Within optB88-vdW, a sheet of NbSSe (R3m) (1 layer) is found to have an electronic density of states near the Fermi level (within about 0.2 eV) of 0.924 states/eV per atom.
A (001) film of NiGe (about 9 Å thick, with Si for the outermost Ge) was studied in PBEsol (remark: doubtful), where its electronic density of states near the Fermi level (within about 0.2 eV) equals 0.512 states/eV per atom.
Within HSE06@PBE, a (11-20)-oriented ordered Mg0.5Zn0.5Te surface (R3m) (4.4 Å film) is found to have a conduction band minimum below the vacuum level of 2.8 eV.
Within PBEsol, a (001)-oriented C49 ZrSi2 surface (7.3 Å film) is found to have an avg. NN distance r_NN of 2.512 Å, a slab thickness d between the centres of the outermost atoms of 5.701 Å and a closest atom–atom distance of 2.382 Å.
a (110)-oriented c-BN surface (6.4 Å film) was studied in PBEsol (remark: doubtful: it includes the strain energy of another functional's geometry), where its surface energy σ equals 3.2 J/m².
Sc substituting for Ca in CaIn2O4 (I41/amd) (1 in 4) was studied in PBEsol, where its a-axis lattice constant equals 6.540 Å, its length of lattice vector c equals 9.286 Å, its average distance from the dopant site to its 4 nearest neighbors equals 2.035 Å and its change in cell volume per atom equals -0.543 %.
Within MS2, neutral antisite B on the Al sublattice (BAl) in AlBN2 (Cm) (32-atom cell, from the pure elements) (remark: doubtful: it includes the strain energy of another functional's geometry) is found to have an energy of formation of 1.4 eV.
a (100)-oriented LiAuO surface (I4/mmm) (13.8 Å film) was studied in PBE+D3(BJ)+SOC, where its calculated E_gap equals 0.0 eV.
HfNb3N4 (Imm2) was studied in r²SCAN, where its electronic density of states near the Fermi level (within about 0.2 eV) equals 0.339 states/eV per atom.
Within PBE, a neutral Cl vacancy in Cs2CoNiCl6 (P-3m1) (30-atom cell) is found to have a total spin magnetic moment of the cell of 14 μ_B and a largest local magnetic moment (spin contribution) of 2.483 μ_B.
Within PBE, the (001) surface of Ti2HfCN2 (Immm) (13.9 Å film) is found to have a surface energy σ of 2.6 J/m².
Within HSE06@PBE, a (010)-oriented Ta2O5 surface (Cmmm) (13.0 Å film) is found to have an E_vac − E_VBM of 6.8 eV.
Within LDA, Mg substituting for In in In (I4/mmm) (1 in 27) is found to have an electronic density of states near the Fermi level (within about 0.4 eV) of 0.447 states/eV per atom.
Within PBE, a (001) thin film of TiSi2 (about 11 Å thick, with V for the outermost Ti) is found to have an E_vac − E_F of 3.9 eV.
Within PBEsol, a (100)-oriented Be3Ni surface (I4/mmm) (9.4 Å film) is found to have an electronic density of states near the Fermi level (within about 0.2 eV) of 0.296 states/eV per atom.
In on the Sn site (InSn) (6-fold site) in ordered Sn1.5GeSi0.5N4 (C2/m) (1 in 6) was studied in PBEsol (remark: doubtful), where its total spin magnetic moment of the cell equals 0.120 μ_B and its largest local magnetic moment (spin contribution) equals 0.018 μ_B.
Within PET-OMat-S (machine-learned potential), the (10-10) surface of RhCo (R-3m) (4.6 Å film) is found to have a surface energy σ of 2.2 J/m².
Within SevenNet-l3i5 (machine-learned potential), HfZr2SnO8 (I-4) is found to have an atomic volume of 12 Å3/atom.
Within MACE-MPA-0 (machine-learned potential), MnNbC2 (P6_3/mmc) is found to have a compression modulus of 296 GPa.
F on the O site (FO) (next to 1 Ga) in ordered ScIn0.5Ga0.5O3 (Cm) (1 in 18) was studied in PBE, where its energy of substitution equals 0.4 eV.
Within PBE, a (11-20)-oriented ordered Rb3P0.5As0.5 surface (P-6m2) (12.2 Å film) (remark: doubtful: the cells may differ in a second way, such as a distortion that only some of them made, so their differences needn't come from the stated change) is found to have a calculated E_gap of 0.0 eV.
RuNiSi4 (C2/m) was studied in LDA, where its electronic density of states near the Fermi level (within about 0.4 eV) equals 0.277 states/eV per atom.
RuTi (R-3m) was studied in PBEsol, where its electronic density of states near the Fermi level (within about 0.4 eV) equals 0.283 states/eV per atom, its orientationally averaged unscreened plasma frequency equals 4.984 eV, its in-plane Drude plasma frequency equals 4.995 eV, its ħω_p,c equals 4.961 eV, its ⟨ρλ⟩ (orientational average) equals 14.46 10⁻¹⁶ Ω m² and its ρ_0λ within the basal plane equals 14.39 10⁻¹⁶ Ω m².
Within PBEsol, HfTa3Se8 (Pmmm) is found to have an electronic density of states near the Fermi level (within about 0.4 eV) of 0.480 states/eV per atom.
The (0001) surface of V2Mn (P-3m1) (13.0 Å film) was studied in PBE (remark: doubtful), where its avg. NN distance r_NN equals 2.456 Å, its slab thickness d between the centres of the outermost atoms equals 11.76 Å and its closest atom–atom distance equals 2.421 Å.
Within r²SCAN, neutral antisite Se on the S sublattice (SeS) (next to 3 Cd and 3 Pb) in Pb2CdS2Se (P3m1) (24-atom cell) is found to have a calculated largest energy gap near the Fermi level of 0.980 eV and a calculated energy separation between the highest filled and lowest empty states of 0.980 eV.
Within optB88-vdW, Bi on the Ti site (BiTi) in TiSnS4 (P2/m) (1 in 4) (remark: doubtful: it includes the strain energy of another functional's geometry) is found to have an energy of substitution of 4.1 eV.
a (11-20)-oriented ordered W0.5Mo0.5N surface (P3m1) (5.8 Å film) was studied in PET-MAD-S 1.6 (machine-learned potential), where its surface energy σ equals 1.3 J/m².
Within r²SCAN, ordered In0.25Ga0.75As0.5Sb0.5 (R3m) is found to have an electronic density of states near the Fermi level (within about 0.4 eV) of 0.033 states/eV per atom.
Within PBEsol, TiSiGe (F222) is found to have an electronic density of states near the Fermi level (within about 0.4 eV) of 0.354 states/eV per atom.
Within r2SCAN+rVV10, a (001)-oriented NiSn surface (Pnma) (8.7 Å film) is found to have an electronic density of states near the Fermi level (within about 0.2 eV) of 0.629 states/eV per atom.
TiSiC2 (P3m1) was studied in LAK, where its calculated largest energy gap near the Fermi level equals 1.193 eV and its calculated energy separation between the highest filled and lowest empty states equals 1.193 eV.